Calculated properties

r2SCAN run on platinum indium oxide Pt2In2O7 (space group Fd-3m) finished: magnetic moment = 0.00 μB/atom
r2SCAN run on ScTi4N6 (space group Cmcm) finished: magnetic moment = 0.00 μB/atom